First-principles data

At the r2SCAN level, the (221) surface of Fe3Ir5 (space group Cmmm) shows a ΔE_ads of undissociated CO2 at the r²SCAN level of -0.30 eV.

At the r2SCAN level, the (0001) surface of Zr10Ga3Sb3 (space group P-62m) shows a ΔE_ads of undissociated CO2 at the r²SCAN level of -3.47 eV.

At the r2SCAN level, the (10-10) face of MAX-phase Ti2GaN shows a ΔE_ads of undissociated CO2 at the r²SCAN level of -1.82 eV.

According to r2SCAN, the (0001) face of ZnAl2 (space group P-3m1) has a ΔE_ads of undissociated CO2 at the r²SCAN level of -0.19 eV.

At the r2SCAN level, the (0001) face of α-Co (space group P63/mmc) shows a ΔE_ads of undissociated CO2 at the r²SCAN level of -0.07 eV.

According to r2SCAN, the (100) surface of Ca2Ni21B6 (space group Fm-3m) has a ΔE_ads of undissociated CO2 at the r²SCAN level of -1.90 eV.

At the r2SCAN level, the (0001) face of MnCo7 (space group P-6m2) shows a ΔE_ads of undissociated CO2 at the r²SCAN level of -0.70 eV.

According to r2SCAN, the (100) face of Pd8AuBi2 (space group C2/m) has a ΔE_ads of undissociated CO2 at the r²SCAN level of -0.15 eV.

At the r2SCAN level, the (110) face of rock-salt SnSe (space group Fm-3m) shows a ΔE_ads of undissociated CO2 at the r²SCAN level of -0.16 eV.

According to r2SCAN, the (112) face of LaZn2Al2 (space group I4/mmm) has a ΔE_ads of undissociated CO2 at the r²SCAN level of -1.23 eV.

At the r2SCAN level, the (001) surface of TiTaN (space group P4/nmm) shows a ΔE_ads of undissociated CO2 at the r²SCAN level of -0.45 eV.

At the r2SCAN level, the (10-12) surface of Mg2Cu3Si (space group P63/mmc) shows a ΔE_ads of undissociated CO2 at the r²SCAN level of -1.11 eV.

According to r2SCAN, the (110) face of LiCuIn4 (space group I4/mcm) has a ΔE_ads of undissociated CO2 at the r²SCAN level of -0.68 eV.

According to r2SCAN, the (0001) face of Bi4Sb3Te (space group P-3m1) has a ΔE_ads of undissociated CO2 at the r²SCAN level of -0.07 eV.

According to r2SCAN, the (10-11) face of Chevrel phase CdMo6Se8 has a ΔE_ads of undissociated CO2 at the r²SCAN level of -0.36 eV.

According to r2SCAN, the (114) face of CuGa3As2Te2 (space group P-4m2) has a ΔE_ads of undissociated CO2 at the r²SCAN level of -0.20 eV.

At the r2SCAN level, the (001) face of tetragonal WSi2 (space group I4/mmm) shows a ΔE_ads of undissociated CO2 at the r²SCAN level of -0.99 eV.

At the r2SCAN level, the (010) face of MgPd2Sn2 (space group Pmmn) shows a ΔE_ads of undissociated CO2 at the r²SCAN level of -1.22 eV.

At the r2SCAN level, the (111) face of Mg4Rh7As6 (space group Im-3m) shows a ΔE_ads of undissociated CO2 at the r²SCAN level of -0.87 eV.

At the r2SCAN level, the (001) face of ThSnSe (space group P4/nmm) shows a ΔE_ads of undissociated CO2 at the r²SCAN level of -0.41 eV.

According to r2SCAN, the (101) face of PtSe (space group P42/mmc) has a ΔE_ads of undissociated CO2 at the r²SCAN level of -0.28 eV.

According to r2SCAN, the (210) face of LaIrSi-type BaPtAs has a ΔE_ads of undissociated CO2 at the r²SCAN level of -1.43 eV.